When CaCsCl3 (Pm-3m) is measured, the density is 2.9 g/cm³. Within r2SCAN meta-GGA, perovskite CaCsCl3 is found to have a mass per unit volume of 2.93 g/cm^3, an energy above the lowest-energy combination of other phases of -22 meV atom⁻¹ and an energy of cohesion of 3.95 eV/atom.